Computed values

BaPt₂Se₃ [P4₁2₁2]
functional: r²SCAN+rVV10
average Ba Bader charge: 1.51 e
average Pt Bader charge: -0.09 e
average Se Bader charge: -0.44 e

Ag₂Ni₂O₅ [Fmmm]
functional: r²SCAN+U
average Ag Bader charge: 0.92 e
average Ni Bader charge: 1.40 e
average O Bader charge: -0.93 e